Computed values

PBEsol gives sulfur at the nitrogen position (next to 2 Nb and 4 Ta) in TaNb2N3 in Amm2 (S doping level: 6.67%) a DOS within ~0.4 eV of EF of 0.097 states/eV per atom. PBEsol predicts that tellurium at the antimony position (site 6 of 7) in In5Ga2Sb7 in R3m (Te doping level: 4.76%) (remark: doubtful) has a DOS within ~0.4 eV of EF of 0.097 states/eV per atom. r2SCAN predicts that nitrogen at the carbon position in Si4CGe3 in P1 (1 out of 4) has a DOS within ~0.4 eV of EF of 0.115 states/eV per atom. r2SCAN predicts that Sn2Si3Ge5 in Cm has a DOS within ~0.4 eV of EF of 0.058 states/eV per atom. RPBE gives a neutral P vacancy in GaAlPSb in R3m (28-atom cell) a DOS within ~0.4 eV of EF of 0.215 states/eV per atom. PBEsol gives sulfur at the nitrogen position in TiTaCN in R3m (1 out of 7) a DOS within ~0.4 eV of EF of 0.344 states/eV per atom. PBEsol predicts that chlorine at the carbon position (next to 1 Nb, 4 Ta and 1 Ti) in Ta2Nb3TiC6 in Pm (Cl doping level: 16.7%) has a DOS within ~0.4 eV of EF of 0.431 states/eV per atom. r²SCAN+D3(BJ) predicts that the neutral hafnium vacancy in HfTeS2 in P2_1/m (32 atoms per supercell) (remark: doubtful) has a DOS within ~0.4 eV of EF of 0.228 states/eV per atom. vdW-DF2 gives Mo substituting for Ti in TiNbAlC in P-3m1 (1 in 8) a DOS within ~0.4 eV of EF of 0.388 states/eV per atom. vdW-DF-C09 predicts that Pb substituting for In in InGa2P2Sb in P3m1 (1 in 4) (remark: doubtful) has a DOS within ~0.4 eV of EF of 0.184 states/eV per atom. vdW-DF-C09 gives Pd3Ir2PtGe3 in Pm a DOS within ~0.4 eV of EF of 0.523 states/eV per atom and an energy of mixing ΔE_mix (reference states: PdPtGe and PdIrGe, both in space group Pm) of -13.96 meV per atom. PBE gives tungsten at the hafnium position in SrHfSb4 in Aem2 (1 out of 4) a DOS within ~0.4 eV of EF of 0.576 states/eV per atom.